tetragonal Cu$_4$MgSc$_5$ (P4/m)
functional: r2SCAN
bulk modulus: 82 GPa

tetragonal Sr$_3$BN$_3$ (P4/mmm)
functional: r2SCAN+rVV10
bulk modulus: 75 GPa

orthorhombic ZnAg$_2$SiSe$_4$ (I222)
functional: r2SCAN+rVV10
bulk modulus: 35 GPa

Ga2Ir3Se4 (P21/c)
functional: r2SCAN
bulk modulus: 132 GPa

orthorhombic Ta$_8$SbSe (Pmma)
functional: r2SCAN
bulk modulus: 64 GPa

WMoSe2S2 (P-6m2)
functional: r2SCAN+rVV10
bulk modulus: 55 GPa

rock-salt SrO (Fm-3m)
functional: r2SCAN+rVV10
bulk modulus: 97 GPa
measured: bulk modulus 91.21 GPa (rock salt, single crystal, 298 K, adiabatic, ultrasonic pulse)

hexagonal MgPt$_2$O$_6$H$_2$ (P6$_3$/m)
functional: r2SCAN
bulk modulus: 43 GPa

orthorhombic AlCu$_9$ (Pmmn)
functional: r2SCAN
bulk modulus: 153 GPa

Nb2MoC3 (P-3m1)
functional: r2SCAN
bulk modulus: 323 GPa

trigonal Cu$_3$La$_4$Si$_3$HI (P3m1)
functional: r2SCAN
bulk modulus: 68 GPa

tetragonal VO$_5$As (P4/n)
functional: r2SCAN+D4
bulk modulus: 46 GPa

Ba2BeAlO3N (C2/m)
functional: r2SCAN+rVV10
bulk modulus: 104 GPa

tetragonal ZnBa$_2$N$_2$ (I4/mmm)
functional: r2SCAN
bulk modulus: 58 GPa

monoclinic Ba4CeMn3P8O32 (No. 12)
functional: r2SCAN+U
bulk modulus: 66 GPa

monoclinic Rh$_6$Pt$_3$Se$_{16}$ (P2/m)
functional: r2SCAN+rVV10
bulk modulus: 62 GPa